Compound & Space group & Functional & Average volume per atom [Å³/atom] \\
\hline
La3Pd & Pnma & r²SCAN & 32 \\